Calculated properties

Crystal & Theory & Remark & Result \\
\hline
ZnTe, doped with 10^18 cm⁻³ P, grown at 600 °C with anion share 0.2 & VASP (PBEsol with hybrid band edges) & - & log10 of the holes per cm³ 17.87; log10 of the compensating charge per cm³ 15.28; log10 of the solubility per cm³ 18.33; supersaturation -0.110 eV \\
CuI with Li impurities at 10^19 cm⁻³, grown at 150 °C under conditions corresponding to 0.85 on a scale from anion-poor (0) to anion-rich (1) & HSE (33% exact exchange) defect energies in mass action & - & log10 of the holes per cm³ 20.17; log10 of the solubility per cm³ 20.00; supersaturation -0.0840 eV \\
720 °C-grown GaAs + 5% GaP alloy (anion share 0.4, Be dopant at 10^16.87 atoms/cm³) & HSE (33% exact exchange) defect energies in mass action & - & log10 of the holes per cm³ 16.85 \\
gallium-doped germanium with a dopant concentration of 10^20.3 cm⁻³, grown at 900 °C under a hydrogen partial pressure of 10^−2 bar and subsequently annealed at 675 °C & VASP (PBEsol with hybrid band edges) & - & log10 of the holes per cm³ 20.30; log10 of the solubility per cm³ 20.67 \\
cubic BN, doped with 10^19.1 cm⁻³ Be, grown at 1700 °C with anion share 1 and 10^−1 bar of hydrogen, annealed at 700 °C & our DFT code (r2SCAN) & hydrogen from H2 or its compound with the anion, whichever gives it the lower chemical potential & log10 of the holes per cm³ 18.45; acceptor level 0.174 eV; log10 of the solubility per cm³ 19.79; supersaturation -0.548 eV \\
InAs with 47% GaAs, doped with 10^18.55 cm⁻³ Cd, grown at 800 °C with anion share 0.2 and 10^−1 bar of hydrogen, annealed at 400 °C & VASP (PBEsol) & - & log10 of the holes per cm³ 18.61; acceptor level 0.0203 eV; log10 of the compensating charge per cm³ 13.24; supersaturation -0.386 eV \\
WS2, doped with 10^20.65 cm⁻³ Nb, grown at 600 °C with anion share 0.6 and 10^−3.5 bar of hydrogen, annealed at 600 °C & our DFT code (r2SCAN) & hydrogen from H2 or its compound with the anion, whichever gives it the lower chemical potential & log10 of the holes per cm³ 20.65; acceptor level 0.110 eV; log10 of the solubility per cm³ 20.33; supersaturation 0.172 eV \\
SnSe grown in a hydrogen ambient (10^0 bar, 670 °C, anion share 1) with Na at a doping level of 10^20.37 cm⁻³ & VASP (PBEsol with hybrid band edges) & - & log10 of the holes per cm³ 20.37; acceptor level 0.00163 eV; log10 of the compensating charge per cm³ 17.53; supersaturation -0.00955 eV \\
B-doped diamond (C) with a dopant concentration of 10^19.6 cm⁻³, annealed at 600 °C after growth at 1700 °C and a hydrogen pressure of 10^−1 bar & our DFT code (r2SCAN) & hydrogen from H2 or its compound with the anion, whichever gives it the lower chemical potential & log10 of the holes per cm³ 18.67; acceptor level 0.244 eV; log10 of the solubility per cm³ 20.28; supersaturation -0.612 eV \\
GaAs with Zn impurities at 10^16.5 cm⁻³, grown at 800 °C under conditions corresponding to 0.05 on a scale from anion-poor (0) to anion-rich (1) & VASP (PBEsol) & - & log10 of the holes per cm³ 17.18; log10 of the compensating charge per cm³ 12.37; log10 of the solubility per cm³ 20.14; supersaturation -1.10 eV \\
GaAs, doped with 10^20.1 cm⁻³ Be, grown at 900 °C with anion share 0.56 and 10^0 bar of hydrogen & VASP (PBEsol with hybrid band edges) & - & log10 of the holes per cm³ 20.06; acceptor level 0.0202 eV; log10 of the solubility per cm³ 20.31; supersaturation -0.0666 eV \\
1025 °C-grown WS2 + 25% MoS2 alloy (anion share 1, Nb dopant at 10^16 atoms/cm³) & VASP (PBEsol with hybrid band edges) & - & log10 of the holes per cm³ 15.69; log10 of the solubility per cm³ 20.42; supersaturation -1.78 eV \\